* ZrNb5Au2 (space group P-4m2): optB88-vdW (remark: doubtful: it includes the strain energy of another functional's geometry) E_mix (ref. Nb3Au and Zr3Au, both Pm-3n) -2.906 meV per atom
* Zr3Nb3Au2 (space group R32): DFT-LDA (remark: doubtful: it includes the strain energy of another functional's geometry) E_mix (ref. Nb3Au and Zr3Au, both Pm-3n) -20.85 meV per atom